Calculated properties

orthorhombic Ge4 Si1 Sn1 (Imm2), at 1.5 GPa
functional: r²SCAN
lowest optical phonon at the zone centre (negative if imaginary): 63.40 cm⁻¹